DFT results

| Formula | Symmetry | Functional | Remark | Enthalpy of formation [eV/atom] |
|---|---|---|---|---|
| orthorhombic Lu3FeO6 | Cmc2_1, orthorhombic | LAK | doubtful: it includes the strain energy of another functional's geometry | -3.38 |